Computed values

formula & symmetry & system & theory & remark & result \\
\hline
reaction Co(Me-amd)2(g) + 4 SiH3Cl(g) → CoSi2(s) + HMe-amd(g) + CH3NCNCH3(g) + 2 SiCl2(g) + 1/2 C2H4(g) + 6 H2(g) & - & HMe-amd: N,N'-dimethylacetamidine, Me-amd: N,N'-dimethylacetamidinate & RPBE//rev-vdW-DF2 & this method missed its lab check, putting depositions too far uphill & electronic reaction energy 1.31 eV; reaction free energy with each gas at 1 bar (200 °C) -2.22 eV; reaction free energy with each gas at 1 bar (300 °C) -2.88 eV; reaction free energy with each gas at 1 bar (400 °C) -3.54 eV \\
amorphous Al$_2$O$_3$ with 7.2×10¹⁴ OH/cm² & - & reaction O-H* + Mo(NtBu)2(NMe2)2 → O-Mo(NtBu)2(NMe2)* + HNMe2 (Mo(NtBu)2(NMe2)2 = bis(tert-butylimido)bis(dimethylamido)molybdenum) at a full inhibitor layer of acetylacetone (enol) (bound by Hacac + OH* → C5H7O2* + H2O; 3.6 per nm²), less one molecule per cell,, 1.11 nm² surface unit cell, gas-phase pressure of 10 Pa & transition-state theory on r2SCAN+rVV10 & not checked against measurements; a lower path may exist; one patch of a glass that a learned potential made; the slab has a lower form; with estimated vibrations & log10 of the reverse rate constant in s⁻¹ (250 °C) 9.2; log10 of the reaction probability per collision (250 °C) -20.2 \\
a-InGaZnO$_4$ (cooling rate 270 K/ps) & - & O atom (bonded to 1 In, 1 Ga and 2 Zn; 2.99 Å from the defect) at an O vacancy (charge +2; the missing O was bonded to 2 In and 2 Zn; nearest metals Zn at 1.6 Å, Zn at 1.9 Å, In at 2.5 Å, In at 2.6 Å and Ga at 3.0 Å) & LAK on r2SCAN geometries & such values missed their lab check; a learned potential made the glass; includes a lasting rearrangement of the glass & quadrupole coupling C_Q of ¹⁷O -2.89 MHz \\
SiCl2OCH(CH2N(CH3)2)(CH3) adsorbed on Ni/Si-terminated NiSi(010) (axes b < a < c) & - & - & rev-vdW-DF2 & this method missed its lab check; the surface itself rearranges & formation energy (against CH4(g), NH3(g), H2O(g), SiH4(g), HCl(g) and H2(g)) -0.27 eV \\
zinc-blende GaP & F-43m & Sn on P's site, charge -1, no free-carrier scattering, 1e20 defects/cm³ & r2SCAN + T-matrix and Boltzmann transport & this method missed its lab check on dopants that give free carriers & lattice thermal conductivity at 300 K (with only the defect's mass change) 46.5 W/(m K) \\
gaseous Hf(NMe2)(OH)2 & - & name: (dimethylamido)dihydroxohafnium & binary-encounter-Bethe (BEB) theory on Hartree-Fock orbitals with an ωB97M-V threshold & not checked against measurements; Hartree-Fock's electronic state may differ from DFT's & peak total electron-impact ionization cross section 16.0 Å²; electron energy at the peak of the ionization cross section 78 eV \\
gaseous SH(NEtMe) & - & name: (ethylmethylamido)hydridosulfur & ωB97X-D3(BJ) & - & zero-point energy 3.293 eV \\
monoclinic β-Ga$_2$O$_3$ (C2/m) with 1.67% of the Ga atoms replaced by Ta (6.3×10²⁰ cm⁻³) & - & neutral dopant in a periodic supercell, site coordinated by 6 O, undoped r2SCAN lattice parameters, without SOC & LAK on r2SCAN geometries & not checked against measurements & shift on doping of the lowest level into which the conduction band edge splits (majority spin) -0.081 eV; spectral weight of the lowest level into which the conduction band edge splits (majority spin) 52 %; shift on doping of the second-lowest level into which the conduction band edge splits (majority spin) 0.106 eV; spectral weight of the second-lowest level into which the conduction band edge splits (majority spin) 47 % \\
TaCl$_5$ on an otherwise clean Mo(110) surface & - & intact molecule, surface coverage 0.89 nm^-2 & vdW-DF2 & at best metastable, as a reacted form is lower in r2SCAN+rVV10 & shortest bond from adsorbate Ta to surface Mo 2.79 Å \\
free pair of neutral gallium and germanium atoms & - & lowest state found, E(AB) − E(A) − E(B) & scalar-relativistic ωB97M-V & not checked against measurements & interaction energy (0.25 Å apart) 10109.6 eV; interaction energy (0.3 Å apart) 6672.0 eV; interaction energy (0.35 Å apart) 4405.5 eV; interaction energy (0.4 Å apart) 3007.7 eV; interaction energy (0.45 Å apart) 2141.6 eV; interaction energy (0.5 Å apart) 1566.9 eV \\
O_Al defect in the topmost plane of the Al-terminated (100) surface of RuAl & - & oxygen relaxes away from the ideal site & RPBE on rescaled rev-vdW-DF2 geometries & the same calculation in rev-vdW-DF2 missed its lab check on pure metals; metastable, as the impurity lies lower away from the site & substitution energy (O taken from gaseous H2O minus H2, Al returned to solid Al) 2.47 eV; segregation energy (from the like site 5.8 Å deep, negative if this site is favored) -2.70 eV \\
amorphous In-Ga-Zn-O (In:Ga:Zn = 1:3:6) & - & O atom (bonded to 2 In and 2 Zn; 3.80 Å from the defect) at an O vacancy (charge +2; the missing O was bonded to 1 In and 3 Zn; nearest metals Zn at 2.2 Å, In at 2.4 Å, Zn at 2.8 Å, Ga at 3.0 Å and Zn at 3.0 Å) & HSE06 on r2SCAN geometries & such values missed their lab check; a learned potential made the glass & quadrupole coupling C_Q of ¹⁷O 2.57 MHz \\
alpha-Si3N4 & P31c & As on N's site, on the 6c site with 3 Si neighbours at a mean 1.73 Å & HSE & the host's gap may be too narrow & transition level above valence band (+2/+1) 0.97 eV; transition level below conduction band (+2/+1) 5.16 eV; transition level above valence band (+1/0) 1.22 eV; transition level below conduction band (+1/0) 4.91 eV; transition level above valence band (0/-2) 4.90 eV; transition level below conduction band (0/-2) 1.23 eV \\
otherwise H-saturated Si(001)(2×1) containing rebonded SB steps & - & reaction CH3* + H* → CH4(g) (recombinative desorption) at the two atoms of the upper terrace's last dimer (Ge-CH3 and Ge-H), 4.73 nm² supercell & r2SCAN+rVV10 & - & zero-point correction to the activation barrier -0.10 eV; zero-point correction to the reaction energy (to the separated products) 0.01 eV \\
TiI$_2$* → TiI* + I* on the Si/Ti-terminated C54-TiSi$_2$(131) surface (lattice parameters a < b < c) & - & - & RPBE//rev-vdW-DF2 & - & activation barrier from the adsorbed reactant 0.76 eV \\
amorphous In-Ga-Zn-O (In:Ga:Zn = 1:1:4) & - & Zn atom (bonded to 5 O at 2.03 to 2.31 Å), quenched sample no. 1, free of defects & r2SCAN with semicore states & such values missed their lab check; a learned potential made the glass & quadrupole coupling C_Q of ⁶⁷Zn 28.7 MHz \\